DFT results

I4/mmm Sr4P2O(001) on P2/c InNbO4(11-1) by r2SCAN+rVV10 => work of separation 1.18 J/m², shortest distance across 2.38 Å, interface dipole -1.89 eV
Pnnm FeAs2(101) on Fm-3m Ba2MgWO6(100) by r2SCAN+rVV10 => work of separation 1.15 J/m², shortest distance across 1.89 Å, interface dipole 0.768 eV
cubic La2Hf2O7 (110)/cubic BN (110) interface by r2SCAN+rVV10 => work of separation 1.08 J/m², shortest distance across 1.46 Å, interface dipole -2.04 eV
TiO2 (110) (P42/mnm)/cubic CdS (110) interface by r2SCAN+rVV10 => work of separation 0.291 J/m², shortest distance across 2.48 Å, interface dipole -0.605 eV
cubic antiperovskite K3AuO (110)/cubic BaTe (100) interface by r2SCAN+rVV10 => work of separation 0.626 J/m², shortest distance across 2.43 Å, interface dipole -3.45 eV
cubic NaCl (100)/cubic AgBr (100) interface by r2SCAN+rVV10 => work of separation 0.566 J/m², shortest distance across 2.82 Å, interface dipole -0.753 eV
cubic SiGe (110)/tetragonal CuGaSe2 (110) interface by r2SCAN+rVV10 => work of separation 1.83 J/m², shortest distance across 2.31 Å, interface dipole 0.311 eV
tetragonal CdAs2 (110)/orthorhombic ScAlN2 (100) [wurtzite (11-20)] interface by r2SCAN+rVV10 => work of separation 1.11 J/m², shortest distance across 2.13 Å, interface dipole 0.890 eV
trigonal BaMg2As2 (10-11)/trigonal CuScS2 (11-20) interface by r2SCAN+rVV10 => work of separation 0.861 J/m², shortest distance across 2.38 Å, interface dipole -1.19 eV
face-centered cubic Rh (111)/rhombohedral B13C2 (0001) interface by r2SCAN+rVV10 => work of separation 4.58 J/m², shortest distance across 2.03 Å, contact potential 0.0697 eV
Pmmn Cu3Al(021) on Fm-3m TiN(100), fit 2 by r2SCAN+rVV10 => work of separation 1.61 J/m², shortest distance across 2.07 Å, contact potential 2.03 eV
TiN (001)/Ga (010) interface by r2SCAN+rVV10 => work of separation 1.20 J/m², work of adhesion (at most twice the metal's surface energy) 1.20 J/m², contact angle 95.1 degrees, spacing 2.66 Å